Computed values

1. orthorhombic BaCaSnO4 [Cmcm, orthorhombic], in the BaSrSnO4 lattice: SevenNet-0 (machine-learned potential) lowest zone-center optical phonon frequency (negative if imaginary) -166.9 cm⁻¹
2. Pt2Se3Te [P3m1], -1% uniaxial strain along [1-100]: rVV10 density of states within about 0.2 eV of the Fermi energy 0.318 states/eV per atom, strain energy per atom 0.736 meV/atom, longitudinal stress in uniaxial tension (+) or compression (−) -1.022 GPa
3. hexagonal Ni6SnSb [P-6m2, hexagonal]: LDA (VWN) density of states within about 0.2 eV of the Fermi energy 0.655 states/eV per atom
4. orthorhombic Fe2Pt [Cmmm, orthorhombic]: DFT-r2SCAN volume 13.4 A^3/atom